crystal	symmetry	functional	shear modulus (Hill average) [GPa]	Young's modulus (Hill average) [GPa]	elastic constant C11 [GPa]	elastic constant C12 [GPa]	elastic constant C44 [GPa]	Poisson's ratio (Hill average)
Ba2GaO6Ta	Fm-3m, no. 225	MACE-MPA-0 (machine-learned potential)	78.33	199.3	214.7	111.1	103.4	0.272
L21 AlHfPd2	-	PET-OMAD-S (machine-learned potential)	24.01	68.57	186.0	144.2	26.32	0.428